crystal & symmetry & system & functional & remark & result \\
\hline
tetragonal In$_2$AgMnTe$_4$ & I-42m & molybdenum incorporated on the manganese sublattice, substituted fraction x = 1/4 & HSE12s & - & total spin moment m$_s$ of the cell 17.76 μB; maximum local spin moment 4.669 μB \\
chalcopyrite GaAgS$_2$ & - & zirconium incorporated on the gallium sublattice, 25% Zr substitution & DFT (PBEsol) & doubtful: the moment doesn't fit the electron count, so bands are partly filled on this k-mesh & total spin moment m$_s$ of the cell 0.762 μB; maximum local spin moment 0.319 μB \\
chalcopyrite AlAgSe$_2$ & - & sodium incorporated on the aluminum sublattice, 25% Na substitution & rev-vdW-DF2 & doubtful & total spin moment m$_s$ of the cell 0.421 μB; maximum local spin moment 0.068 μB \\
orthorhombic Ba$_2$SiSe$_4$ & Ama2 & neutral barium vacancy (8-fold site), 28-atom supercell & PBEsol+SOC & doubtful: the moment doesn't fit the electron count, so bands are partly filled on this k-mesh & total spin moment m$_s$ of the cell 1.452 μB; maximum local spin moment 0.297 μB; max. abs. orbital moment on a single atom 0.025 μB \\
Mg2LaNbN4 & Pmn21 & Ba substituting for La, 1 in 4 & DFT (PBEsol) & - & total spin moment m$_s$ of the cell 1 μB; maximum local spin moment 0.156 μB \\
monoclinic VFrTe$_2$ & C2/c & cesium incorporated on the francium sublattice, 12.5% Cs substitution & r2SCAN meta-GGA & - & total spin moment m$_s$ of the cell 16 μB; maximum local spin moment 2.105 μB \\
cubic PuO$_2$ & Fm-3m & phosphorus incorporated on the oxygen sublattice, 12.5% P substitution & r2SCAN meta-GGA & - & total spin moment m$_s$ of the cell 15 μB; maximum local spin moment 3.600 μB \\
orthorhombic CrAsSe & Pca2$_1$ & neutral chromium on the selenium site, 24-atom supercell & PBEsol+U & - & total spin moment m$_s$ of the cell 30 μB; maximum local spin moment 3.992 μB \\
hexagonal Sn$_3$AuNa$_2$ & P6$_3$/mmc & tungsten incorporated on the sodium sublattice (6-fold site), substituted fraction x = 1/8 & DFT-LDA & doubtful & total spin moment m$_s$ of the cell 0.462 μB; maximum local spin moment 0.335 μB \\
YInSe2 & R-3m & Hf substituting for Y, 1 in 7 & TASK & - & total spin moment m$_s$ of the cell 1 μB; maximum local spin moment 0.487 μB \\
CaC2-III & C2/m & B substituting for C (5-fold site), 1 in 16 & DFT-LDA & - & total spin moment m$_s$ of the cell 1 μB; maximum local spin moment 0.324 μB \\
rhombohedral AgCaSeCl & R-3m & cadmium incorporated on the silver sublattice, substituted fraction x = 1/8 & r²SCAN+rVV10 & doubtful: the moment doesn't fit the electron count, so bands are partly filled on this k-mesh & total spin moment m$_s$ of the cell 0.778 μB; maximum local spin moment 0.142 μB \\